Computed values

With r2SCAN on r2SCAN+rVV10 geometries, we obtain for a Si atom (in C2H7NSi; bonded to H and N, and to O of the surface) of the adsorbed product of the step O-SiH(NMe2)2* + H → O-SiH(NMe2)* + HNMe2 (earlier: SiH(NMe2)3 binds at O-H and loses NMe2 as HNMe2) on (101) surface of α-cristobalite SiO2 with a single-silanol density of 4.9 nm⁻² (at a coverage of 0.61/nm²) (remark: the product may have lower forms) a ground-state Bader charge of Si of 2.22 e, a Bader charge of Si with the core hole (hole charge included) of 2.17 e, a ground-state local spin moment of Si of 0.29 μ_B, a local spin moment m_s(Si) with the core hole present of 0.36 μ_B and an adsorbate Bader electron gain in the core-hole state (overstates charge transfer) of 0.30.